Simulation summary

| Compound | Symmetry | Method | net magnetic moment μ [μB per atom] |
|---|---|---|---|
| GeV2S4 | #227 | r2SCAN | 0.0 |
| CuTiTeO5 | #14 | r²SCAN+rVV10 | 0.0 |